Calculated properties

With r2SCAN, we obtain for Ag5Bi2O6 in P-31m a states at the Fermi level of 0.32 per eV per atom.